{"formula": "La2CuRuO6", "sg": "#2", "xc": "r2SCAN+U", "main component Vzz of the EFG tensor at La [×10²¹ V/m²]": 11.6, "ηQ(La)": 0.91, "abs(CQ) for La [MHz]": 57.8, "highest zero-field quadrupole resonance frequency of the La nuclei [MHz]": 11.3, "main component Vzz of the EFG tensor at Cu [×10²¹ V/m²]": -15.4, "ηQ(Cu)": 0.46}